Simulation summary

Pb4C3Ge (Cm, #8) by optB88-vdW -> formation energy from the elements 0.8 eV atom⁻¹